Simulation summary

formula, case, theory, remark, result
"BH3* on B-precovered Rh(211), 10.3 B nm⁻²", slab area 1.07 × 10⁻¹⁴ cm² per cell, rev-vdW-DF2, -, Bader charge on the adsorbate (net) -0.13 e; change in work function due to adsorption -0.14 eV; highest unscaled harmonic adsorbate frequency ω_max 2012 cm⁻¹
bare β-Ga2O3(010), "O atom (in ClMoO2; bonded to Mo) of reacted MoO2Cl2 (split into ClMoO2 (on Ga and O) and Cl (on Ga)), coverage 0.73 per nm²", r2SCAN ΔSCF on r2SCAN+rVV10 geometries, "not checked against measurements; the surface is metastable, as it has a lower form; other products may be lower", "O 1s binding-energy shift excluding final-state relaxation, relative to O bound to Mo in gaseous MoO2Cl2 -0.13 eV"